Computed values

- alumina with a crystalline Ti3YN4 overlayer, with 4.5 interfacial O atoms per nm²: r²SCAN with HSE06 band edges (remark: a learned potential made the glass; doubtful) Schottky barrier Φ_p 3.473 eV
- Ta0.7Ca0.3O1.49N0.37 on a gallium nitride substrate: r²SCAN with hybrid band edges (remark: a learned potential made the glass) VBO (GaN − Ta0.7Ca0.3O1.49N0.37) 0.48 eV
- hafnium oxide with a crystalline Ti3YN4 overlayer, with 4.5 interfacial O atoms per nm²: r²SCAN with HSE06 band edges (remark: a learned potential made the glass; doubtful) Schottky barrier Φ_p 3.368 eV
- hafnium silicate with a Zr3Rh overlayer: r²SCAN with HSE06 band edges (remark: a learned potential made the glass; doubtful) Schottky barrier Φ_p 4.854 eV
- Hf0.8Al0.2O1.16N0.5 on a 4H-SiC substrate: r²SCAN with hybrid band edges (remark: a learned potential made the glass) VBO (4H-SiC − Hf0.8Al0.2O1.16N0.5) 1.125 eV
- alumina with a crystalline Mo3Ta overlayer, with 4.5 interfacial O atoms per nm²: r²SCAN with HSE06 band edges (remark: a learned potential made the glass; doubtful) Schottky barrier Φ_p 3.722 eV
- alumina with a crystalline W3Tc overlayer: r²SCAN with HSE06 band edges (remark: a learned potential made the glass; doubtful) Schottky barrier Φ_p 3.999 eV
- hafnium oxide with a crystalline Hf3Ti overlayer, with 4.5 interfacial O atoms per nm²: r²SCAN with HSE06 band edges (remark: a learned potential made the glass; doubtful) Schottky barrier Φ_p 4.405 eV